Calculated properties

When an interstitial Ti atom in beta-silicon nitride (charge 0, spin 1, about Ci symmetry, nucleus: N with 3 Si at 1.73 Å, 3.31 Å from the atom with the most spin, mean of 2 alike) is calculated with hybrid DFT (HSE06) (remark: this charge is never the stable one), the ¹⁴N Fermi contact hyperfine constant is 3.08 MHz, the ¹⁴N dipolar HFCC A$_{dip}$ (A∥ = A$_{iso}$ + 2A_dip) is 0.39 MHz, the ¹⁴N quadrupole coupling constant e²qQ/h is -2.31 MHz, the η is 0.12, the atomic spin population (Voronoi partitioning) is 0.028 electrons and the s-projected spin magnetization within the atom's PAW sphere is 0.002 electrons.